Simulation summary

Crystal & Space group & Case & Functional & Volume [Å3/atom] \\
\hline
CuPtRhTi & Pmmm & P = 6 GPa & hybrid DFT (HSE06) & 13 \\
SnHgNa$_2$Se$_4$ & I$\bar{4}$2m & - & DFT (PBEsol) & 25 \\